Calculated properties

1. YScZn4 (C2/m): HSE06 volume per atom 18.6 Å³/atom
2. monoclinic Sc₂Sr₂O₅ (C2/m): PBEsol volume per atom 14.5 Å³/atom